Computed values

Within DFT-LDA, the (110) Au3Ag2 surface (#139) (8.1 Å film) (remark: doubtful) is found to have an electronic density of states near the Fermi level (within about 0.2 eV) of 0.277 states/eV per atom.

Within rev-vdW-DF2, a neutral Ga-on-In antisite (next to 2 As and 2 Sb) in In2Ga3AsSb4 (Imm2) (30-atom cell, from the pure elements) (remark: doubtful: it includes the strain energy of another functional's geometry) is found to have an E_form of -0.28 eV.

the (10-11) IrCo surface (#166) (6.8 Å film) was studied in HSE12 (remark: doubtful: the cells may be in different spin or electronic states, so their differences needn't come from the stated change), where its net magnetization equals 1.08 μB/atom.

Within r2SCAN+SOC, the (101) WRu3Al2 surface (#123) (11.4 Å film) is found to have a work function φ of 4.19 eV.

Within r2SCAN+SOC, a neutral In-on-La antisite in La2IrIn8 (#123) (33-atom cell, from the pure elements) (remark: doubtful: it includes the strain energy of another functional's geometry) is found to have an E_form of 3.24 eV.

Within PBEsol+DMFT, FeCo9 (#187) is found to have a maximum dynamically screened moment of a d shell in the paramagnetic state of 1.241 Bohr magnetons and a max. instantaneous d moment of 2.166 Bohr magnetons.

A neutral Se vacancy (site 3 of 3) in La6CuSe5 (C2/m) (36-atom cell) was studied in r²SCAN, where its average nearest-neighbor outward relaxation at the defect site equals -0.001 Å and its largest host-atom relaxation distance equals 0.038 Å.

Within r2SCAN+D3(BJ)-ATM, the (110) Sc4ZrZn surface (#123) (6.8 Å film) is found to have a surface energy σ of 1.48 J/m^2.